Simulation summary

Q: What does HSE06 give for Pb2SiC in R3m (under 1 GPa)?
A: The mean atomic volume is 21.2 Å³/atom.